Nb2TiZr2N5 (R3m) by PBEsol -> V/N 10.7 A^3/atom
Y2Mn3NiSi4 (P-4m2) by PET-OMat-S (machine-learned potential) -> V/N 15.4 A^3/atom
orthorhombic Y₇Ni₂TeSe (Imm2), +1% [001] uniaxial strain by r²SCAN+rVV10 -> V/N 25.4 A^3/atom
cubic Mg₂Ga₆N (Fm3̄m) by r2SCAN -> V/N 17.6 A^3/atom
Ag2CeN2 (P-3m1), -2.4% biaxial strain in the (0001) plane by MACE-MPA-0 (machine-learned potential) -> V/N 15.5 A^3/atom
tetragonal Ba₂HfGeO₆ (P4/mmm) by HSE06 -> V/N 13.0 A^3/atom
Zn4HgO5 (I4/m) by PBEsol -> V/N 10.7 A^3/atom
SiC2N4 (Pn-3m) by PBEsol -> V/N 21.3 A^3/atom
tetragonal calcium squarate (I4₁/amd), +0.8% [100] uniaxial strain by PBEsol -> V/N 13.6 A^3/atom
monoclinic Sr₂MnN₂O₈ (C2/m) by MACE-MPA-0 (machine-learned potential) -> V/N 14.3 A^3/atom
TiVSi (P4/nmm) by LAK -> V/N 14.8 A^3/atom
In5PAs4 (I4/mmm) by PBEsol -> V/N 22.1 A^3/atom